Calculations on the (100) facet of Cs2GeF2Cl4 (space group I4/mmm, tetragonal) (14.0 Å thick) with LDA (remark: doubtful: it includes the strain energy of another functional's geometry) yield a γ_surf of 0.1 J/m^2.
With r²SCAN, we obtain for the (100) facet of CaZnPtGe2 (space group I-4m2, tetragonal) (6.2 Å thick) a γ_surf of 1.0 J/m^2.
Calculations on the (110) facet of Nb2Rh3Zn (space group P4/mmm, tetragonal) (6.1 Å thick) with PBEsol yield a γ_surf of 2.4 J/m^2.
Calculations on the (010) facet of ZrPdSn (space group Pnma, orthorhombic) (4.5 Å thick) with PBEsol yield a γ_surf of 1.4 J/m^2.
With r2SCAN+SOC, we obtain for the (001) facet of Ta3Al2C (space group P4132, cubic) (5.3 Å thick) a γ_surf of 3.0 J/m^2.
With r2SCAN+SOC, we obtain for the (110) facet of TiTaMoRh (space group F-43m, cubic) (4.4 Å thick) a γ_surf of 2.6 J/m^2.
With PET-OMat-S (machine-learned potential), we obtain for the (100) facet of CoNi3Cu2 (space group Pmn21, orthorhombic) (7.4 Å thick) a γ_surf of 2.2 J/m^2.
With r2SCAN+SOC, we obtain for the (100) surface of Fr2NbSeBr5 (space group I4mm) (15.1 Å film) (remark: doubtful: it includes the strain energy of another functional's geometry) a γ_surf of 0.1 J/m^2.
Calculations on the (100) surface of La2Zn2In (space group P4/mbm) (10.8 Å film) with r2SCAN+SOC yield a γ_surf of 1.0 J/m^2.
With HSE06, we obtain for the (110) facet of Rb2VF2Cl4 (space group C2/m, monoclinic) (11.2 Å thick) a γ_surf of 0.1 J/m^2.
Calculations on the (110) facet of BaAg2SiSe2Te2 (space group Fmm2, orthorhombic) (7.3 Å thick) with r²SCAN yield a γ_surf of 0.2 J/m^2.
With HSE06, we obtain for the (100) facet of FeRh2Co (space group I-4m2, tetragonal) (5.5 Å thick) (remark: doubtful: it includes the strain energy of another functional's geometry) a γ_surf of 2.0 J/m^2.
Calculations on the (110) facet of Nb3MoRu2 (space group P4/mmm, tetragonal) (9.0 Å thick) with r²SCAN yield a γ_surf of 2.4 J/m^2.
Calculations on the (100) facet of Pt4CuGa (space group C2/m, monoclinic) (22.0 Å thick) with HSE06 (remark: doubtful: it includes the strain energy of another functional's geometry) yield a γ_surf of 1.8 J/m^2.
With PBEsol, we obtain for the (100) facet of SrAuIn (space group Pnma, orthorhombic) (15.3 Å thick) a γ_surf of 0.9 J/m^2.
Calculations on the (11-20) facet of SrGe2 (space group R-3m, rhombohedral) (8.2 Å thick) with LDA (remark: doubtful: it includes the strain energy of another functional's geometry) yield a γ_surf of 0.8 J/m^2.
With PBEsol, we obtain for the (110) facet of ZrCuGaSe3 (space group Cmcm, orthorhombic) (10.8 Å thick) a γ_surf of 0.6 J/m^2.
Calculations on the (001) facet of KTaO3 (space group C2/c, monoclinic) (10.5 Å thick) with HSE06 yield a γ_surf of 0.6 J/m^2.
Calculations on the (11-20) facet of LaMnSbO6 (space group P312, trigonal) (10.2 Å thick) with HSE06 yield a γ_surf of 1.3 J/m^2.
With LDA, we obtain for the (100) facet of SrAu2Zn2 (space group P4/nmm, tetragonal) (9.0 Å thick) (remark: doubtful: it includes the strain energy of another functional's geometry) a γ_surf of 1.2 J/m^2.
Calculations on the (100) facet of Y2Au2Pb (space group P42/mnm, tetragonal) (15.9 Å thick) with HSE06 (remark: doubtful: it includes the strain energy of another functional's geometry) yield a γ_surf of 1.2 J/m^2.
With r2SCAN+SOC, we obtain for the (100) facet of SrMgAg (space group P4/nmm, tetragonal) (11.3 Å thick) (remark: doubtful: it includes the strain energy of another functional's geometry) a γ_surf of 0.7 J/m^2.
With PBEsol, we obtain for the (100) facet of LuCuCoP2 (space group I-4m2, tetragonal) (3.8 Å thick) a γ_surf of 1.4 J/m^2.
Calculations on the (100) facet of Sc5Bi (space group Cmmm, orthorhombic) (4.5 Å thick) with HSE06 (remark: doubtful: it includes the strain energy of another functional's geometry) yield a γ_surf of 1.0 J/m^2.
Calculations on the (001) facet of IrPTe (space group Pbca, orthorhombic) (6.1 Å thick) with PET-MAD-S 1.6 (machine-learned potential) yield a γ_surf of 0.7 J/m^2.
With HSE06, we obtain for the (11-20) facet of Ga4NP2As (space group P3m1, trigonal) (3.7 Å thick) (remark: doubtful: it includes the strain energy of another functional's geometry) a γ_surf of 0.3 J/m^2.
Calculations on the (100) surface of BaSr2CaSb2O (space group I4mm) (7.4 Å film) with MACE-MPA-0 (machine-learned potential) yield a γ_surf of 0.6 J/m^2.
With r²SCAN, we obtain for the (100) facet of CaRhIrSn2 (space group P4/nmm, tetragonal) (4.4 Å thick) a γ_surf of 1.0 J/m^2.
With r²SCAN, we obtain for the (100) facet of Sc3SeS2 (space group Immm, orthorhombic) (3.7 Å thick) a γ_surf of 1.0 J/m^2.
Calculations on the (100) facet of RbLiSe (space group P4/nmm, tetragonal) (11.4 Å thick) with PET-MAD-S 1.6 (machine-learned potential) yield a γ_surf of 0.4 J/m^2.
With r²SCAN, we obtain for the (11-20) facet of FeCoPt (space group P-6m2, hexagonal) (4.1 Å thick) a γ_surf of 2.0 J/m^2.
With HISS, we obtain for the (10-10) facet of Nb3W2Mo4 (space group P-3m1, trigonal) (15.5 Å thick) (remark: doubtful: it includes the strain energy of another functional's geometry) a γ_surf of 3.6 J/m^2.